First-principles data

Pb on Hf's site in HfZrO4 [P21] (an ordered alloy) was studied in DD-RSH-CAM (remark: this charge state isn't settled), where its distance from the Pb atom to its nearest neighbour, O (charge +2) equals 2.04 Å and its displacement of the Pb atom from the lattice site (charge +2) equals 0.19 Å.

Pb incorporated on the Ti sublattice in rutile (TiO2) was studied in DD-RSH-CAM, where its distance from the Pb atom to its nearest neighbour, O (charge 0) equals 2.11 Å, its displacement of the Pb atom from the lattice site (charge 0) equals 0.00 Å, its distance from the Pb atom to its nearest neighbour, O (charge -2) equals 2.27 Å and its displacement of the Pb atom from the lattice site (charge -2) equals 0.01 Å.

Pb on La's site in cubic La2O3 [Ia-3] (on the 8a site with 6 O neighbours at a mean 2.45 Å) was studied in DD-RSH-CAM, where its distance from the Pb atom to its nearest neighbour, O (charge -3) equals 2.53 Å and its displacement of the Pb atom from the lattice site (charge -3) equals 0.76 Å.

Within DD-RSH-CAM, Pb on Be's site in wurtzite BeO [P63mc] is found to have a distance from the Pb atom to its nearest neighbour, O (charge +2) of 1.96 Å, a displacement of the Pb atom from the lattice site (charge +2) of 0.06 Å, a distance from the Pb atom to its nearest neighbour, O (charge +1) of 2.06 Å, a displacement of the Pb atom from the lattice site (charge +1) of 0.02 Å, a distance from the Pb atom to its nearest neighbour, O (charge 0) of 2.15 Å and a displacement of the Pb atom from the lattice site (charge 0) of 0.07 Å.